## film of TaS2(0001) on NdHg(100)
r2SCAN+rVV10 results
ideal work of separation (W_sep): 2.93 J/m^2
closest atomic contact across the interface: 2.64 Å
CPD: 2.95 eV

## film of CaSe(100) on BaMg2Bi2(0001)
r2SCAN+rVV10 results
ideal work of separation (W_sep): 0.731 J/m^2
closest atomic contact across the interface: 2.68 Å
interfacial dipole shift: -0.676 eV